monoclinic Nb2 S2 Te1 (#8) by DFT-PBEsol (remark: doubtful: the cell and its end members may not have kept one structure) -> energy of mixing from Nb2Te3 and Nb2S3 in the C2/m structure 64.12 meV/atom